DFT results

r²SCAN+rVV10 run on PtS2F2 (C2/m), at 4.5 GPa (remark: doubtful: two programs disagree under rev-vdW-DF2) finished: unit-cell edge length a = 6.669 Å
PET-OMAD-S (machine-learned potential) run on Sr2Sc2Se5 (Ima2, #46) finished: average volume per atom = 28.2 Å3/atom
DFT-PBEsol run on AgCu2AsSe4 (I-42m, #121), at the lattice parameters of AgCu2SbSe4 finished: density of states N(E) averaged over approximately E_F ± 0.2 eV = 0.301 states/eV per atom, Hill-averaged shear modulus G_H = 20.63 GPa, VRH Young's modulus = 54.55 GPa, C11 = 69.51 GPa, C12 = 44.54 GPa, C13 = 41.58 GPa
DFT-r2SCAN run on B1 USb (remark: doubtful) finished: K_0 = 57 GPa; vs experiment: bulk modulus = 62 GPa (6-coordinated)
MACE-MPA-0 (machine-learned potential) run on MnCo5Tl6 (Cmmm, #65), biaxial ε_∥ = +1%, (001) plane finished: average volume per atom = 17.4 Å3/atom
DFT (LDA) run on Cd4ZnS5 (I-4m2, #119), ε_biax = -2.4% in the (001) plane, all other strains zero finished: strain energy per atom = 13.45 meV per atom, average in-plane stress (tensile positive) = -3.962 GPa
DFT-PBEsol run on SiO2 (Ia-3d, #230), ε_biax = +1.5% in the (111) plane, all other strains zero finished: theoretical bandgap energy = 5.58 eV; vs experiment: unstrained SiO2 (amorphous, fused silica): band gap = 9.0 eV (298 K)
r²SCAN+SOC run on Lu2ZnGe2 (Immm, #71) finished: density of states N(E) averaged over approximately E_F ± 0.2 eV = 0.603 states/eV per atom
BEEF-vdW run on Ag2NiPbO4 (P2/m, #10) (remark: not the ground state) finished: density of states N(E) averaged over approximately E_F ± 0.2 eV = 0.159 states/eV per atom, spin polarization near the Fermi level = 86.28 %, maximum spin magnetic moment on a single atom = 1.499 Bohr magnetons
DFT-HSE06 run on Pb3Au2Zn2P4 (P-3m1), +1.2% shear strain between [11-20] and [0001] finished: theoretical bandgap energy = 0.00 eV
HISS run on Rh3Ni3Ru2Al8 (P4/mmm), +1% biaxial strain in the (001) plane finished: density of states N(E) averaged over approximately E_F ± 0.4 eV = 0.217 states/eV per atom, strain energy per atom = 3.047 meV per atom, average in-plane stress (tensile positive) = 3.866 GPa
DFT-r2SCAN run on Cs3RbK2Bi2 (P3m1, #156) finished: unit-cell edge length a = 6.347 Å, unit-cell edge length c = 12.07 Å, ρ = 3.865 g/cm³, average nearest-neighbour interatomic distance = 3.825 Å